First-principles data

r2SCAN+rVV10 run on polar orthorhombic (Pca21) Hf0.5Zr0.5O2, (111) film, 0% biaxial strain, Hf16Zr16O64 SQS cell, homogeneous polarization switching via the tetragonal phase (remark: this method missed its lab check; real films switch at far lower fields) finished: intrinsic coercive field from the path's steepest slope (forward) = 15.0 MV/cm, intrinsic coercive field from the path's steepest slope (backward) = 15.2 MV/cm
DFT (r2SCAN) run on polar orthorhombic ZrO2 with Ce substituting for 6.25% of the cations, (111) film with ε_xx = ε_yy = 0% in the film plane, one Zr30Ce2O64 SQS supercell, homogeneous reversal, former spacer layers carrying the polarization afterwards and former polar layers acting as spacers (remark: the same calculation in r2SCAN+rVV10 missed its lab check; real films switch at far lower fields) finished: intrinsic coercive field from the path's steepest slope (forward) = 8.3 MV/cm, intrinsic coercive field from the path's steepest slope (backward) = 8.3 MV/cm
r2SCAN+rVV10 run on polar orthorhombic (Pca21) HfO2 with Ca on 6.25% of the cation sites and Mo on 6.25% of the cation sites, stress-free, one quasi-random Hf28Ca2Mo2O64 cell, uniform polarization reversal with oxygen crossing the cation planes, through Pbcm (remark: this method missed its lab check; real films switch at far lower fields) finished: intrinsic coercive field from the path's steepest slope (forward) = 17.2 MV/cm, intrinsic coercive field from the path's steepest slope (backward) = 16.7 MV/cm
DFT-LDA run on Gd- and Nb-codoped o-HfO2 (Pca2₁), Gd at 3.12% and Nb at 3.12% of the cation sublattice, σ = 0, one Hf30GdNbO64 SQS supercell, coherent polarization reversal with polar/spacer layer exchange (remark: the same calculation in r2SCAN+rVV10 missed its lab check; another path to the same state is lower; real films switch at far lower fields) finished: intrinsic coercive field from the path's steepest slope (forward) = 20.2 MV/cm, intrinsic coercive field from the path's steepest slope (backward) = 20.6 MV/cm
DFT-LDA run on polar o-phase (Pca21) Hf0.5Zr0.5O2 containing uncompensated O vacancies at a site concentration of 3.12%, zero external stress, single Hf16Zr16O62 SQS cell, concerted ferroelectric switching by O migration across the cation layers via Pbcm (remark: the same calculation in r2SCAN+rVV10 missed its lab check; real films switch at far lower fields) finished: intrinsic coercive field from the path's steepest slope (forward) = 14.2 MV/cm, intrinsic coercive field from the path's steepest slope (backward) = 14.1 MV/cm
DFT (PBEsol) run on La- and Nb-codoped o-ZrO2 (Pca2₁), La at 3.12% and Nb at 3.12% of the cation sublattice, zero stress, single Zr30LaNbO64 SQS, homogeneous polarization switching via the tetragonal phase (remark: the same calculation in r2SCAN+rVV10 missed its lab check; real films switch at far lower fields) finished: intrinsic coercive field from the path's steepest slope (forward) = 9.8 MV/cm, intrinsic coercive field from the path's steepest slope (backward) = 9.5 MV/cm
DFT (r2SCAN) run on polar orthorhombic (Pca21) ZrO2 with Y on 12.5% of the cation sites, Ce on 6.25% of the cation sites and compensating vacancies on 3.12% of the O sites, stress-free, one quasi-random Zr26Y4Ce2O62 cell, uniform polarization reversal through the tetragonal structure (remark: the same calculation in r2SCAN+rVV10 missed its lab check; the polar phase is strongly distorted; includes an atom's hop to another site; real films switch at far lower fields) finished: intrinsic coercive field from the path's steepest slope (forward) = 6.6 MV/cm, intrinsic coercive field from the path's steepest slope (backward) = 7.5 MV/cm
DFT (PBEsol) run on wurtzite AlN with Gd on 8.33% of the cation sites, (0001) film at -1% biaxial strain, one quasi-random Al44Gd4N48 cell, uniform polarization reversal through the layered hexagonal structure (remark: the same calculation in r2SCAN+rVV10 missed its lab check; real films switch at far lower fields) finished: intrinsic coercive field from the path's steepest slope (forward) = 37.1 MV/cm, intrinsic coercive field from the path's steepest slope (backward) = 37.0 MV/cm
r2SCAN+rVV10 run on polar Pca2₁ phase of ZrO2 with 6.25 cat.% Co and compensating vacancies on 3.12% of O sites, zero stress, single Zr30Co2O62 SQS, homogeneous polarization switching via the tetragonal phase (remark: this method missed its lab check; probably an upper bound; real films switch at far lower fields) finished: intrinsic coercive field from the path's steepest slope (forward) = 7.0 MV/cm, intrinsic coercive field from the path's steepest slope (backward) = 3.8 MV/cm
DFT-LDA run on wurtzite AlN with Zr on 12.5% of the cation sites and compensating vacancies on 4.17% of the cation sites, stress-free, one quasi-random Al40Zr6N48 cell, uniform polarization reversal through the layered hexagonal structure (remark: the same calculation in r2SCAN+rVV10 missed its lab check; real films switch at far lower fields) finished: intrinsic coercive field from the path's steepest slope (forward) = 17.1 MV/cm, intrinsic coercive field from the path's steepest slope (backward) = 16.7 MV/cm
DFT (PBEsol) run on indium-doped wurtzite AlN (16.7% of cation sites), (0001) layer under equibiaxial strain of -1%, one Al40In8N48 special quasi-random cell, domain-wall-free polarity inversion through the h-BN-like layered structure (remark: the same calculation in r2SCAN+rVV10 missed its lab check; real films switch at far lower fields) finished: intrinsic coercive field from the path's steepest slope (forward) = 43.1 MV/cm, intrinsic coercive field from the path's steepest slope (backward) = 42.9 MV/cm
DFT (PBEsol) run on polar orthorhombic ZrO2 with Ti substituting for 6.25% of the cations, +1% biaxially strained (111) film, disorder represented by a single Zr30Ti2O64 SQS, concerted polarization flip via Pbcm as the oxygens pass between cations from one side of their plane to the other (remark: the same calculation in r2SCAN+rVV10 missed its lab check; real films switch at far lower fields) finished: intrinsic coercive field from the path's steepest slope (forward) = 13.2 MV/cm, intrinsic coercive field from the path's steepest slope (backward) = 14.1 MV/cm
DFT-LDA run on polar orthorhombic (space group No. 29) ZrO2 with Ge on 6.25% of cation sites and uncompensated V_O on 1.56% of the O sublattice, zero external stress, single Zr30Ge2O63 SQS cell, concerted ferroelectric switching by O migration across the cation layers via Pbcm (remark: the same calculation in r2SCAN+rVV10 missed its lab check; real films switch at far lower fields) finished: intrinsic coercive field from the path's steepest slope (forward) = 14.1 MV/cm, intrinsic coercive field from the path's steepest slope (backward) = 13.7 MV/cm
r2SCAN+rVV10 run on polar orthorhombic (Pca21) HfO2 with Gd on 12.5% of the cation sites, Ti on 6.25% of the cation sites and compensating vacancies on 3.12% of the O sites, stress-free, one quasi-random Hf26Gd4Ti2O62 cell, uniform polarization reversal with the polar and spacer layers swapping roles (remark: this method missed its lab check; the polar phase is strongly distorted; real films switch at far lower fields) finished: intrinsic coercive field from the path's steepest slope (forward) = 15.1 MV/cm, intrinsic coercive field from the path's steepest slope (backward) = 3.8 MV/cm
DFT (r2SCAN) run on polar orthorhombic Hf0.5Zr0.5O2 with Ce substituting for 25% of the cations, zero external stress, single Hf12Zr12Ce8O64 SQS cell, concerted ferroelectric switching by O migration across the cation layers via Pbcm (remark: the same calculation in r2SCAN+rVV10 missed its lab check; real films switch at far lower fields) finished: intrinsic coercive field from the path's steepest slope (forward) = 13.7 MV/cm, intrinsic coercive field from the path's steepest slope (backward) = 14.0 MV/cm
r2SCAN+rVV10 run on Al0.67Sc0.33N (wurtzite), Ti content 6.25% of cation sites, compensating cation vacancies 2.08% of cation sites, zero stress, one Al28Sc16Ti3N48 SQS supercell, coherent switching path through the planar layered-hexagonal structure (remark: this method missed its lab check; real films switch at far lower fields) finished: intrinsic coercive field from the path's steepest slope (forward) = 7.3 MV/cm, intrinsic coercive field from the path's steepest slope (backward) = 6.7 MV/cm
DFT (r2SCAN) run on polar Pca2₁ phase of ZrO2 with 6.25 cat.% In and compensating vacancies on 1.56% of O sites, zero stress, single Zr30In2O63 SQS, homogeneous polarization switching via the tetragonal phase (remark: the same calculation in r2SCAN+rVV10 missed its lab check; real films switch at far lower fields) finished: intrinsic coercive field from the path's steepest slope (forward) = 7.8 MV/cm, intrinsic coercive field from the path's steepest slope (backward) = 8.6 MV/cm
DFT (PBEsol) run on polar orthorhombic (Pca21) ZrO2, (001) film, -1% biaxial strain, homogeneous switching via the tetragonal phase (remark: the same calculation in r2SCAN+rVV10 missed its lab check; real films switch at far lower fields) finished: intrinsic coercive field from the path's steepest slope (forward) = 11.0 MV/cm, intrinsic coercive field from the path's steepest slope (backward) = 10.8 MV/cm
DFT-LDA run on polar orthorhombic (Pca21) ZrO2 with Y on 12.5% of the cation sites and Ta on 12.5% of the cation sites, stress-free, one quasi-random Zr24Y4Ta4O64 cell, uniform polarization reversal through the tetragonal structure (remark: the same calculation in r2SCAN+rVV10 missed its lab check; real films switch at far lower fields) finished: intrinsic coercive field from the path's steepest slope (forward) = 8.7 MV/cm, intrinsic coercive field from the path's steepest slope (backward) = 9.3 MV/cm
DFT (r2SCAN) run on Pca2_1 Hf0.5Zr0.5O2:(Ga,Sc) with 6.25% Ga and 6.25% Sc on the cation sublattice and 3.12% charge-compensating V_O on the O sublattice, σ = 0, one Hf14Zr14Ga2Sc2O62 SQS supercell, coherent polarization reversal with polar/spacer layer exchange (remark: the same calculation in r2SCAN+rVV10 missed its lab check; a more distorted form of the stress-free polar phase is lower; real films switch at far lower fields) finished: intrinsic coercive field from the path's steepest slope (forward) = 12.9 MV/cm, intrinsic coercive field from the path's steepest slope (backward) = 5.5 MV/cm
DFT (r2SCAN) run on polar Pca2₁ phase of ZrO2 with 3.12 cat.% Co and compensating vacancies on 1.56% of O sites, zero external stress, single Zr31CoO63 SQS cell, concerted ferroelectric switching by O migration across the cation layers via Pbcm (remark: the same calculation in r2SCAN+rVV10 missed its lab check; real films switch at far lower fields) finished: intrinsic coercive field from the path's steepest slope (forward) = 14.2 MV/cm, intrinsic coercive field from the path's steepest slope (backward) = 14.2 MV/cm
DFT (r2SCAN) run on Y- and Nb-codoped o-ZrO2 (Pca2₁), Y at 12.5% and Nb at 12.5% of the cation sublattice, zero stress, single Zr24Y4Nb4O64 SQS, homogeneous polarization switching via the tetragonal phase (remark: the same calculation in r2SCAN+rVV10 missed its lab check; real films switch at far lower fields) finished: intrinsic coercive field from the path's steepest slope (forward) = 5.3 MV/cm, intrinsic coercive field from the path's steepest slope (backward) = 7.2 MV/cm
DFT (PBEsol) run on polar Pca2₁ phase of Hf0.5Zr0.5O2 with 6.25 cat.% Ga and compensating vacancies on 1.56% of O sites, (111) film, -1% biaxial strain, Hf15Zr15Ga2O63 SQS cell, homogeneous polarization switching via the tetragonal phase (remark: the same calculation in r2SCAN+rVV10 missed its lab check; the tetragonal structure is distorted; real films switch at far lower fields) finished: intrinsic coercive field from the path's steepest slope (forward) = 11.1 MV/cm, intrinsic coercive field from the path's steepest slope (backward) = 5.5 MV/cm
DFT (r2SCAN) run on polar orthorhombic (Pca21) Hf0.5Zr0.5O2 with Ge on 6.25% of the cation sites, stress-free, one quasi-random Hf15Zr15Ge2O64 cell, uniform polarization reversal with the polar and spacer layers swapping roles (remark: the same calculation in r2SCAN+rVV10 missed its lab check; another path to the same state is lower; real films switch at far lower fields) finished: intrinsic coercive field from the path's steepest slope (forward) = 7.3 MV/cm, intrinsic coercive field from the path's steepest slope (backward) = 7.8 MV/cm